DFT results

We ran rev-vdW-DF2 on WMoSeTeS2 [P3m1] and found that its energy relative to the composition-weighted average of WMoSeTe3 and WMoSeS3 in their P3m1 forms is 16.42 meV per atom.